Calculated properties

1. Fe₂Pt₃Al (P4/mmm): r²SCAN volume 14.0 Å³ per atom
2. EuRuB₄ (Pbam): r²SCAN volume 10.4 Å³ per atom